First-principles data

clean (101) face of TiO2 in the anatase structure, C atom (in C4H12HfN2; bonded to 3 H and N; one of 4 alike) of the adsorbed product of the step Hf(NMe2)3* → Hf(NMe2)2* + NMe2* (earlier: Hf(NMe2)4 dissociates at its bond to NMe2), adsorbate coverage of 0.86 per nm² by PBEsol ΔSCF on r2SCAN+rVV10 geometries (remark: its lab check passed, but had no case like this; the product may have lower forms) -> C 1s BE (vs. E_vac of the adsorbate-free surface, one-point calibration to experiment) 290.50 eV
hydroxylated monoclinic HfO2(001), with 7.6 bridging OH per nm², C atom (bonded to 3 H and C) of intact adsorbed acetic acid, coverage 0.95 per nm² by HSE06 ΔSCF on r2SCAN+rVV10 geometries (remark: its lab check passed, but had no case like this; at best metastable, as a reacted form is lower) -> C 1s BE (vs. E_vac of the adsorbate-free surface, one-point calibration to experiment) 291.25 eV
hydroxylated α-Al2O3(0001), with 15.3 bridging OH per nm², C atom (in C2H5Ga; bonded to 2 H, C and Ga) of the adsorbed product of the step O-H* + O-GaEt2* → (O)2GaEt* + C2H6 (earlier: GaEt3 binds at O-H and loses Et as C2H6), coverage 0.73 per nm² by PBEsol ΔSCF on r2SCAN+rVV10 geometries (remark: its lab check passed, but had no case like this; the product may have lower forms) -> C 1s BE (vs. E_vac of the adsorbate-free surface, one-point calibration to experiment) 288.49 eV
α-cristobalite SiO2(101) with 4.9 single silanols per nm², C atom (in C6H18N3O3Zr; bonded to 2 H, N and O) of the adsorbed product of the step O-Zr(NMe2)3* + O3 → O-Zr(NMe2)2(NMeCH2-OOOH)* (earlier: Zr(NMe2)4 binds at O-H and loses NMe2 as HNMe2), coverage 0.61 per nm² by r2SCAN ΔSCF on r2SCAN+rVV10 geometries (remark: its lab check passed, but had no case like this; the product may have lower forms) -> C 1s BE (vs. E_vac of the adsorbate-free surface, one-point calibration to experiment) 292.63 eV